DFT results

Compound, Space group, Case, Theory, Remark, Result
Ta5Co, Cmmm, "(010) surface, 13.3 Å film", HSE06, doubtful: it includes the strain energy of another functional's geometry, γ_surf 2.74 J m⁻²
zircon (ZrSiO4), -, "Rh on the Si site, substituted fraction x = 1/6", r2SCAN, -, net spin magnetization integrated over the cell 1 μB; maximum atom-resolved spin moment 0.506 μB
LuB2C2, P4/mbm, "N on the C site, x_N = 25%", r2SCAN, -, electronic density of states near the Fermi level (within about 0.4 eV) 0.166 states/eV per atom
RhCu3, I4/mmm, "Li on the Cu site (site 1 of 2), substituted fraction x = 1/24", PBEsol, -, electronic density of states near the Fermi level (within about 0.4 eV) 0.867 states/eV per atom
CsRb2MgBr5, Immm, -, HSE06, -, computed lowest direct bandgap 4.958 eV
scheelite-type barium tungstate, -, "Zr on the W site, substituted fraction x = 1/8", r2SCAN, -, net spin magnetization integrated over the cell 2 μB; maximum atom-resolved spin moment 0.428 μB
CePd2Si2, I4/mmm, "(100) surface plane, d_slab = 4.1 Å", HSE06, doubtful: it includes the strain energy of another functional's geometry, γ_surf 1.49 J m⁻²
SiC (silicon carbide), P3m1, "Zn on the Si site (site 4 of 5), substituted fraction x = 1/20", HSE06, -, energy of substitution 5.02 eV
perovskite NaCoF3, -, -, HSEsol, not the ground state, computed band gap 4.48 eV
BaCO3 (barium carbonate), Ama2, -, HSE06, -, computed largest gap near EF 5.946 eV; computed electronic gap between occupied and empty levels 5.946 eV
GdCuGe, P63/mmc, "Sn substituting for Ge, 1 in 8", r2SCAN, doubtful: it includes the strain energy of another functional's geometry, energy of substitution 0.57 eV
Mg2PdO4, Cmmm, "Cu substituting for Pd, 1 in 4", HSE06, -, computed largest gap near EF 1.762 eV; computed electronic gap between occupied and empty levels 1.762 eV; net spin magnetization integrated over the cell 1 μB; maximum atom-resolved spin moment 0.468 μB